an isolated pair of neutral Kr and Bi atoms, lowest electronic state found, the interaction energy over the bare nuclei's repulsion
functional: scalar-relativistic r2SCAN
remark: not checked against measurements; lacks spin-orbit coupling, which matters here
screening function φ(1.1 Å): 0.00475
screening function φ(1.2 Å): 0.00351
screening function φ(1.3 Å): 0.00263
screening function φ(1.4 Å): 0.00197
screening function φ(1.5 Å): 0.00148
screening function φ(1.6 Å): 0.00112

an isolated pair of neutral Br and Sr atoms, lowest electronic state found, the interaction energy over the bare nuclei's repulsion
functional: scalar-relativistic r2SCAN
remark: not checked against measurements
screening function φ(0.7 Å): 0.0242
screening function φ(0.8 Å): 0.0172
screening function φ(0.9 Å): 0.0126
screening function φ(1 Å): 0.00943
screening function φ(1.1 Å): 0.00703
screening function φ(1.2 Å): 0.00526

two-atom system of uncharged S and Os in free space, lowest-energy state found, ratio of the interatomic potential to the unscreened nuclear repulsion
functional: scalar-relativistic r2SCAN
remark: not checked against measurements
screening function φ(0.3 Å): 0.122
screening function φ(0.35 Å): 0.0955
screening function φ(0.4 Å): 0.0756
screening function φ(0.45 Å): 0.0600
screening function φ(0.5 Å): 0.0480
screening function φ(0.6 Å): 0.0317

an isolated pair of neutral Ga and Sn atoms, lowest electronic state found, the interaction energy over the bare nuclei's repulsion
functional: scalar-relativistic r2SCAN
remark: not checked against measurements
screening function φ(2.2 Å): -0.000132
screening function φ(2.4 Å): -0.000225

an isolated pair of neutral Co and Ir atoms, lowest electronic state found, the interaction energy over the bare nuclei's repulsion
functional: scalar-relativistic r2SCAN
remark: not checked against measurements
screening function φ(0.8 Å): 0.0109
screening function φ(0.9 Å): 0.00710

an isolated pair of neutral Ar and Zr atoms, lowest electronic state found, the interaction energy over the bare nuclei's repulsion
functional: scalar-relativistic r2SCAN
remark: not checked against measurements; r2SCAN's free Zr atom has a configuration that isn't the lowest in CCSD(T)
screening function φ(1 Å): 0.0128
screening function φ(1.1 Å): 0.00949
screening function φ(1.2 Å): 0.00705
screening function φ(1.3 Å): 0.00524
screening function φ(1.4 Å): 0.00391
screening function φ(1.5 Å): 0.00292

an isolated pair of neutral Ag and Tl atoms, lowest electronic state found, the interaction energy over the bare nuclei's repulsion
functional: scalar-relativistic r2SCAN
remark: not checked against measurements
screening function φ(0.4 Å): 0.0613
screening function φ(0.45 Å): 0.0482
screening function φ(0.5 Å): 0.0386
screening function φ(0.6 Å): 0.0259
screening function φ(0.7 Å): 0.0175
screening function φ(0.8 Å): 0.0118

an isolated pair of neutral Nb and Tc atoms, lowest electronic state found, the interaction energy over the bare nuclei's repulsion
functional: scalar-relativistic r2SCAN
remark: not checked against measurements
screening function φ(0.3 Å): 0.124
screening function φ(0.35 Å): 0.0986
screening function φ(0.4 Å): 0.0800
screening function φ(0.45 Å): 0.0631
screening function φ(0.5 Å): 0.0505
screening function φ(0.6 Å): 0.0340

two-atom system of uncharged Br and Te in free space, lowest-energy state found, ratio of the interatomic potential to the unscreened nuclear repulsion
functional: scalar-relativistic r2SCAN
remark: not checked against measurements
screening function φ(0.3 Å): 0.123
screening function φ(0.35 Å): 0.0976
screening function φ(0.4 Å): 0.0780
screening function φ(0.45 Å): 0.0619
screening function φ(0.5 Å): 0.0501
screening function φ(0.6 Å): 0.0345

two-atom system of uncharged Ne and Al in free space, lowest-energy state found, ratio of the interatomic potential to the unscreened nuclear repulsion
functional: scalar-relativistic r2SCAN
remark: not checked against measurements
screening function φ(0.9 Å): 0.0250
screening function φ(1 Å): 0.0165
screening function φ(1.1 Å): 0.0110
screening function φ(1.2 Å): 0.00746
screening function φ(1.3 Å): 0.00516
screening function φ(1.4 Å): 0.00367

an isolated pair of neutral Cl and Ar atoms, lowest electronic state found, the interaction energy over the bare nuclei's repulsion
functional: scalar-relativistic r2SCAN
remark: not checked against measurements
screening function φ(2.8 Å): -1.15e-07
screening function φ(3 Å): -2.06e-05

an isolated pair of neutral Mn and Bi atoms, lowest electronic state found, the interaction energy over the bare nuclei's repulsion
functional: scalar-relativistic r2SCAN
remark: not checked against measurements; lacks spin-orbit coupling, which matters here
screening function φ(1.6 Å): 0.000865
screening function φ(1.8 Å): 0.000376
screening function φ(2 Å): 0.000105
screening function φ(2.2 Å): -2.88e-05
screening function φ(2.4 Å): -8.66e-05

an isolated pair of neutral O and Ca atoms, lowest electronic state found, the interaction energy over the bare nuclei's repulsion
functional: scalar-relativistic r2SCAN
remark: not checked against measurements
screening function φ(0.35 Å): 0.156
screening function φ(0.4 Å): 0.130
screening function φ(0.45 Å): 0.110
screening function φ(0.5 Å): 0.0925
screening function φ(0.6 Å): 0.0616
screening function φ(0.7 Å): 0.0395

two-atom system of uncharged Mn and La in free space, lowest-energy state found, ratio of the interatomic potential to the unscreened nuclear repulsion
functional: scalar-relativistic r2SCAN
remark: not checked against measurements; r2SCAN's free La atom has a configuration that isn't the lowest in CCSD(T)
screening function φ(1 Å): 0.00664
screening function φ(1.1 Å): 0.00438
screening function φ(1.2 Å): 0.00287
screening function φ(1.3 Å): 0.00185
screening function φ(1.4 Å): 0.00114
screening function φ(1.5 Å): 0.000665

an isolated pair of neutral Tc and Rh atoms, lowest electronic state found, the interaction energy over the bare nuclei's repulsion
functional: scalar-relativistic r2SCAN
remark: not checked against measurements
screening function φ(0.3 Å): 0.122
screening function φ(0.35 Å): 0.0979
screening function φ(0.4 Å): 0.0774
screening function φ(0.45 Å): 0.0615
screening function φ(0.5 Å): 0.0499
screening function φ(0.6 Å): 0.0341

two-atom system of uncharged Hg and Bi in free space, lowest-energy state found, ratio of the interatomic potential to the unscreened nuclear repulsion
functional: scalar-relativistic r2SCAN
remark: not checked against measurements
screening function φ(0.45 Å): 0.0401
screening function φ(0.5 Å): 0.0312
screening function φ(0.6 Å): 0.0201
screening function φ(0.7 Å): 0.0135
screening function φ(0.8 Å): 0.00919
screening function φ(0.9 Å): 0.00638

two-atom system of uncharged Sc and Kr in free space, lowest-energy state found, ratio of the interatomic potential to the unscreened nuclear repulsion
functional: scalar-relativistic r2SCAN
remark: not checked against measurements
screening function φ(1.2 Å): 0.00702
screening function φ(1.3 Å): 0.00527
screening function φ(1.4 Å): 0.00396
screening function φ(1.5 Å): 0.00297
screening function φ(1.6 Å): 0.00222
screening function φ(1.8 Å): 0.00121

two-atom system of uncharged As and Xe in free space, lowest-energy state found, ratio of the interatomic potential to the unscreened nuclear repulsion
functional: scalar-relativistic r2SCAN
remark: not checked against measurements
screening function φ(2.2 Å): 0.000247
screening function φ(2.4 Å): 0.000171
screening function φ(2.6 Å): 0.000147
screening function φ(2.8 Å): 8.77e-05
screening function φ(3 Å): 5.13e-05
screening function φ(3.25 Å): 2.49e-05

two-atom system of uncharged Te and Os in free space, lowest-energy state found, ratio of the interatomic potential to the unscreened nuclear repulsion
functional: scalar-relativistic r2SCAN
remark: not checked against measurements; lacks spin-orbit coupling, which matters here
screening function φ(1.2 Å): 0.00274
screening function φ(1.3 Å): 0.00193
screening function φ(1.4 Å): 0.00133
screening function φ(1.5 Å): 0.000885
screening function φ(1.6 Å): 0.000568
screening function φ(1.8 Å): 0.000181

an isolated pair of neutral Mn and Ba atoms, lowest electronic state found, the interaction energy over the bare nuclei's repulsion
functional: scalar-relativistic r2SCAN
remark: not checked against measurements
screening function φ(1.3 Å): 0.00253
screening function φ(1.4 Å): 0.00173
screening function φ(1.5 Å): 0.00117
screening function φ(1.6 Å): 0.000791
screening function φ(1.8 Å): 0.000331
screening function φ(2 Å): 0.000115

two-atom system of uncharged Rb and Ba in free space, lowest-energy state found, ratio of the interatomic potential to the unscreened nuclear repulsion
functional: scalar-relativistic r2SCAN
remark: not checked against measurements
screening function φ(1.4 Å): 0.00321
screening function φ(1.5 Å): 0.00249
screening function φ(1.6 Å): 0.00194
screening function φ(1.8 Å): 0.00117
screening function φ(2 Å): 0.000718
screening function φ(2.2 Å): 0.000438

two-atom system of uncharged Cr and Ga in free space, lowest-energy state found, ratio of the interatomic potential to the unscreened nuclear repulsion
functional: scalar-relativistic r2SCAN
remark: not checked against measurements
screening function φ(0.6 Å): 0.0365
screening function φ(0.7 Å): 0.0249
screening function φ(0.8 Å): 0.0177
screening function φ(0.9 Å): 0.0126
screening function φ(1 Å): 0.00889
screening function φ(1.1 Å): 0.00625

two-atom system of uncharged B and Cs in free space, lowest-energy state found, ratio of the interatomic potential to the unscreened nuclear repulsion
functional: scalar-relativistic r2SCAN
remark: not checked against measurements; the basis may hold a barely bound electron too tightly
screening function φ(0.15 Å): 0.342
screening function φ(0.45 Å): 0.0931

two-atom system of uncharged Sc and Pd in free space, lowest-energy state found, ratio of the interatomic potential to the unscreened nuclear repulsion
functional: scalar-relativistic r2SCAN
remark: not checked against measurements
screening function φ(2 Å): -0.000429